Within DFT (PBE), ordered Hf$_{0.25}$Zr$_{0.75}$O$_2$ in P$\bar{4}$m2 (remark: doubtful) is found to have a hole mass (harmonic mean over directions) of 1.550 m_e. In$_3$Ag$_5$O$_4$ in C2/m (external pressure of 12 GPa) was studied in DFT (PBEsol), where its density of states within about 0.4 eV of the Fermi level equals 0.316 states/eV per atom. Ti$_4$CN$_3$ in Pm$\bar{3}$m (external pressure of 7.5 GPa) was studied in GFN1-xTB (tight binding), where its bulk modulus equals 274 GPa. Within DFT (r2SCAN), stannic sulfide in Fd$\bar{3}$m is found to have a shear modulus (Hill average) of 26.66 GPa, a Young's modulus (Hill average) of 66.90 GPa, an elastic constant C11 of 71.88 GPa, an elastic constant C12 of 32.32 GPa and an elastic constant C44 of 32.55 GPa.